WN (space group #221), V_W–C complex; RPBE on rescaled r2SCAN geometries (remark: not checked against measurements); common logarithm of the vacancy content per matrix atom that puts half of the C in C–vacancy complexes at 100 °C -15.1; common logarithm of the vacancy content per matrix atom that puts half of the C in C–vacancy complexes at 400 °C -8.8; common logarithm of the vacancy content per matrix atom that puts half of the C in C–vacancy complexes at 800 °C -5.9